First-principles data

## 2×1-reconstructed Si0.5Ge0.5(100) with one H on each dimer atom, modified by H-to-F replacement at 4.9 per nm², recoil ejection of SiF2 from the surface, single 5.502 eV recoil event, entire SiF2 fragment knocked perpendicularly away from the surface, initially held by 2 Si–Si bonds with its Si atom 3.01 Å lower than the highest atom, lateral cell area 1.22 nm², 0 K
r²SCAN molecular dynamics results
kinetic energy of the SiF2 along the normal (at 488.8 fs): 0.10 eV
kinetic energy of the SiF2 along the normal (at 572.8 fs): 0.14 eV
kinetic energy of the SiF2 along the normal (at 652.3 fs): 0.13 eV